Computed values

| Compound | Space group | System | Theory | Remark | Result |
|---|---|---|---|---|---|
| tetragonal InB₃P₂Sb₂ | P4̄m2 | - | LAK | - | energy of formation 0.17 eV/atom |
| monoclinic ZnInAl₃ | Cm | - | GGA-PBEsol | - | computed band gap 0.00 eV |
| rhombohedral Mg₆ZnO₇ | R3̄m | pressurized to 8 GPa | PET-OMat-S (machine-learned potential) | - | volume 9.3 Å³/atom |
| Mg3TiIr4 | P4/mmm | - | SevenNet-0 (machine-learned potential) | - | elastic constant C44 71.00 GPa; Poisson's ratio (Hill average) 0.369; longitudinal speed of sound in a polycrystal 4.381 km/s; transverse speed of sound in a polycrystal 1.997 km/s; elastic Debye temperature 269.6 K |
| monoclinic BAl₃P₂Sb₂ | Cm | - | HSE | doubtful | computed smallest direct gap 0.341 eV |
| Zr3Pb | P63/mmc | on the lattice of Zr3Ga | DFT-LDA | - | density of states within about 0.2 eV of the Fermi level 0.716 states/eV per atom |
| monoclinic Co₂Fe₃ | C2/m | (001)-plane biaxial strain: +2.4% | MEAM (force field) | without LO-TO splitting | top optical phonon 270 cm-1 |
| orthorhombic MgZn₃S₃Se | Amm2 | - | r²SCAN | - | mean electronic relative permittivity 5.199; long-wavelength refractive index (mean over directions) 2.280 |